DFT results

crystal	symmetry	method	result
PtBi2	Pnnm	r2SCAN+rVV10	absorptive part ε2 of the interband dielectric function averaged from 800 to 2500 nm 35
SmMo6S8	R-3	r2SCAN	absorptive part ε2 of the interband dielectric function averaged from 800 to 2500 nm 3.1
YRe2	P63/mmc	r2SCAN	optical absorption per unit volume of a small spherical particle in water between 400 and 700 nm 13 μm²/μm³; optical absorption per unit volume of a small spherical particle in water between 700 and 1350 nm 3.3 μm²/μm³
YAgGa3	I-4m2	r2SCAN	absorptive part ε2 of the interband dielectric function averaged from 800 to 2500 nm 33